First-principles data

the mercury vanadium oxide Hg3V2O6 (space group #12) (carriers: holes) was studied in HSE06 with spin-orbit coupling where it matters, at 300 K, where its density of states effective mass of holes calculated with the HSE06 hybrid functional equals 1.45 m_0.

LiRhO2 (space group I41/amd) (carriers: holes) was studied in HSE06 with spin-orbit coupling where it matters, at 300 K, where its density of states effective mass of holes calculated with the HSE06 hybrid functional equals 5.13 m_0.